According to HSE06, NbNiSi2 in P4/nmm has a computed bandgap of 0.0 eV.

According to HISS, the (11-20) surface of NaBC in P63/mmc (4.2 Å film) has a computed bandgap of 1.6 eV.

At the optB88-vdW level, Hf$_2$IrPd(010) in Cmcm (9.6 Å film) shows a computed bandgap of 0.0 eV.

At the HSE06 level, a (010)-oriented film of Ag$_5$Sn (about 9 Å thick ({110} on the underlying cubic axes), with Cu for the outermost Ag) shows a computed bandgap of 0.0 eV.

According to LDA, Ti$_2$CAs(11-20) in R-3m (4.8 Å film) has a computed bandgap of 0.0 eV.

At the HSE12s level, Ti$_4$CuNi in P4/mmm shows a computed bandgap of 0.0 eV.

At the HSEsol+SOC level, Sc$_6$As$_2$PSb$_3$ in C2/m shows a computed bandgap of 0.0 eV.

At the HSE06 level, a (10-10)-oriented film of Y$_6$MnSn$_2$ (about 14 Å thick (on the ordered crystal's own axes), with Pb for the outermost Sn) shows a computed bandgap of 0.0 eV.

At the r²SCAN level, YSc3GeBiTe2 in Pm shows a computed bandgap of 0.0 eV.

According to HSE06, the (100) surface of RuIrO4 in I41md (9.5 Å film) has a computed bandgap of 0.0 eV.

According to HISS, the (010) surface of CuSbS in Pnma (5.9 Å film) has a computed bandgap of 1.4 eV.

At the r2SCAN+rVV10 level, RhNiP(100) in P4/nmm (6.9 Å film) shows a computed bandgap of 0.0 eV.

At the r²SCAN level, RhCo$_4$(10-11) in R-3m (4.4 Å film) shows a computed bandgap of 0.0 eV.

At the HSE06 level, Y$_6$NiSiGe in P-6 shows a computed bandgap of 0.0 eV.

According to SCAN0, Ba$_4$SrPbCa$_2$Se$_6$S$_2$ in P1 has a computed bandgap of 3.6 eV.

At the PBEsol level, BaPdAg$_2$(10-10) in R-3m (8.0 Å film) shows a computed bandgap of 0.0 eV.

According to HSE06, Ti2Nb4Mo8AlAg in C2/m has a computed bandgap of 0.0 eV.

At the HISS level, lacunar spinel V$_4$GeSe$_8$(001) in F-43m (10.0 Å film) shows a computed bandgap of 0.0 eV.

According to HSE06, the (001) surface of Ta6W5Ru in Immm (6.8 Å film) has a computed bandgap of 0.0 eV.

At the HSEsol level, the (11-20) surface of ScPdGa in P-6m2 (6.5 Å film) shows a computed bandgap of 0.0 eV.

At the LDA level, the (001) surface of RbNaCdO2 in C2/c (4.8 Å film) shows a computed bandgap of 1.1 eV.

According to HSE06+D3(BJ), a sheet of BiTe2 in C2/m (2 layers) has a computed bandgap of 1.1 eV.

According to TASK, LiLuSTe(11-20) in P3m1 (12.2 Å film) has a computed bandgap of 3.1 eV.

At the LDA level, Sn$_3$SiO$_8$ in Immm shows a computed bandgap of 1.5 eV.

At the HSE12 level, Hf$_4$ZrC$_2$N$_3$(100) in C2/m (4.7 Å film) shows a computed bandgap of 0.0 eV.

At the HSEsol level, a (110)-oriented film of Ti$_2$MoAl (about 14 Å thick, with Ta for the outermost Ti) shows a computed bandgap of 0.0 eV.

According to HSE06, ScAsSe(001) in Pnma (18.1 Å film) has a computed bandgap of 0.6 eV.

According to HSE06, Au$_4$Ag$_5$In(100) in C2/m (21.7 Å film) has a computed bandgap of 0.0 eV.

According to HSEsol, a (311)-oriented film of Li$_2$O (about 14 Å thick) has a computed bandgap of 4.0 eV.

According to HSE06, Ni$_5$Cu$_4$(001) in I4/mmm (7.0 Å film) has a computed bandgap of 0.0 eV.

According to PBEsol, Bi$_3$TeSe$_3$(010) in P2$_1$/m (4.0 Å film) has a computed bandgap of 0.0 eV.

According to r²SCAN, NaBeP in P63/mmc has a computed bandgap of 1.8 eV.